Calculated properties

Formula, Case, Theory, Remark, Result
gas-phase reaction B(allyl)Me2 → BMe2 + allyl, -, a collision-limit estimate on ωB97M-V//PBE0-D3(BJ), not checked against measurements, upper bound on log10(k∞/s⁻¹) at 200 °C -21.9; upper bound on log10(k∞/s⁻¹) at 300 °C -14.8; upper bound on log10(k∞/s⁻¹) at 400 °C -9.7
bare Mo(110), "reaction HfCl4 → HfCl3* + Cl* at a full inhibitor layer of bis(dimethylamino)dimethylsilane (bound by SiMe2(NMe2)2 → SiC6H17N2* + ½ H2; 2.0 per nm²), 1.54 nm² cell, gas at 10 Pa", transition-state theory on optB88-vdW//r2SCAN+rVV10, "not checked against measurements; from a constrained structure, not a true saddle; the inhibitors move aside, over an unknown barrier; the top may be a constrained point on the way into the layer; with estimated vibrations", "Arrhenius activation energy Ea with the adsorbed state as initial state, T = 250 °C 0.67 eV; log10 k_fwd (k_fwd in s⁻¹, adsorbed reactant) at 250 °C 6.4; log10(k_−1/s⁻¹) for the reverse step at 250 °C -4.9; log10 γ (γ = reaction probability per collision) at 250 °C -5.0"
gas-phase DEA pathway of AsH2(SH) with AsH2⁻ as the ionic fragment and SH as the neutral fragment, -, CCSD(T)//ωB97X-D3(BJ), not checked against measurements, thermochemical threshold Eth(0 K) 1.28 eV
free pair of neutral helium and hafnium atoms, "zero of energy at infinitely separated atoms, lowest electronic state obtained", scalar-relativistic LDA, "not checked against measurements; lacks spin-orbit coupling, which matters here", interatomic potential at 2 Å 0.156 eV; interatomic potential at 2.2 Å 0.107 eV; interatomic potential at 2.4 Å 0.086 eV; interatomic potential at 2.6 Å 0.070 eV; interatomic potential at 2.8 Å 0.058 eV; interatomic potential at 3 Å 0.031 eV
gaseous FeF2(CO)2, name: dicarbonyldifluoroiron, binary-encounter-Bethe (BEB) theory on Hartree-Fock orbitals with an ωB97M-V threshold, not checked against measurements; Hartree-Fock's electronic state may differ from DFT's, "kiz (Maxwellian, Te = 2 eV) 4.3e-17 m³/s; kiz (Maxwellian, Te = 3 eV) 5e-16 m³/s; kiz (Maxwellian, Te = 5 eV) 5e-15 m³/s; kiz (Maxwellian, Te = 10 eV) 3.9e-14 m³/s"
transition state of the gas-phase abstraction Ru(PhEt)(chd) + CH3 → Ru(cyclo[C(CHCH3)CHCHCHCHCH])(chd) + CH4, "doublet path; PhEt: ethylbenzene, chd: 1,3-cyclohexadiene", ωB97X-D3(BJ), -, magnitude of the imaginary wavenumber 1730 1/cm; Hirshfeld charge of the first reactant fragment 0.01 e; net spin population on the first reactant fragment 0.47
gaseous CuCl(OH2), name: aquachlorocopper, binary-encounter-Bethe (BEB) theory on Hartree-Fock orbitals with an ωB97M-V threshold, not checked against measurements; its ionization threshold is unsure; Hartree-Fock's electronic state may differ from DFT's, electron-impact total ionization cross section (TICS) at 70 eV 8.92 Å²; electron-impact total ionization cross section (TICS) at 100 eV 9.01 Å²; electron-impact total ionization cross section (TICS) at 200 eV 7.82 Å²; electron-impact total ionization cross section (TICS) at 500 eV 5.11 Å²; electron-impact total ionization cross section (TICS) at 1000 eV 3.27 Å²
(101)-oriented alpha-cristobalite SiO2 with 4.9 Q3 Si-OH surface sites per nm², "band of the antisymmetric C-H stretch of CH3 bonded to O (6 modes per cell) at the reacting site after the step O-H* + Hf(OMe)4 → O-Hf(OMe)3* + MeOH, lateral cell size 1.6 nm²", DFT (PBEsol), such values missed their lab check in r2SCAN+rVV10; the product may have lower forms, intensity-weighted band centre (harmonic) 2988 1/cm
gaseous AsN⁺, "doublet, cation of: arsenic mononitride", ωB97X-D3(BJ), -, charge on the As atom from Hirshfeld population analysis (HPA) 0.99 e; charge on the N atom from Hirshfeld population analysis (HPA) 0.01 e; Hirshfeld spin density on As 0.21; Hirshfeld spin density on N 0.79
gaseous GeCl3I, name: trichloroiodogermane, ωB97M-V without VV10//ωB97X-D3(BJ), not checked against measurements, rotationally averaged electronic polarisability in the static limit 15.7 Å3
carbon-doped oxide (SiCOH) with one CH3 per Si (amorphous Si22C22O33H66 model), "one NH3 molecule, closest guest–host pair H···H at 2.00 Å, in one cell's bottleneck centred 1.5 Å from the nearest atom of the glass without the guest", r2SCAN+rVV10, "not checked against measurements; the glass is a bond-switching model; one of the path's saddles is unconfirmed, so the barrier may be too low", "permeation barrier (highest point on the lowest-barrier path through the glass, relative to the free gas) 0.23 eV; diffusion barrier (highest point on the lowest-barrier path through the glass, relative to the lowest-energy site) 0.61 eV; ΔE_ZPE for the barrier to permeation 0.07 eV"
single water molecule incorporated molecularly or as two hydroxyl groups in amorphous indium gallium zinc oxide (In:Ga:Zn = 1:3:2), "mean over sites beside voids, Fermi level at the conduction band minimum, against water vapour", HSE06 (relaxed in HSE06), "a learned potential made the glass; not checked against measurements, and a related check on crystals missed; without dispersion", "formation energy (charge 0, as two hydroxyls) -0.77 eV; formation energy (charge 0, as a whole molecule) -0.28 eV"